Simulation summary

## an adlayer of NiCp on Ni/Si-terminated NiSi(111), 1.54 nm² cell
rev-vdW-DF2 results
work function (0.6 per nm²): 4.48 eV
mean Bader charge per adsorbate (0.6 per nm²): -0.24 e
work function (1.3 per nm²): 4.22 eV
mean Bader charge per adsorbate (1.3 per nm²): -0.27 e
work function (1.9 per nm²): 4.12 eV
mean Bader charge per adsorbate (1.9 per nm²): -0.30 e

## gas-phase dissociative ionization e⁻ + nPrCHO → nPr + HCO⁺ + 2 e⁻, parent molecule: butanal
CCSD(T)//ωB97X-D3(BJ) results
thermochemical threshold energy at 0 K: 11.65 eV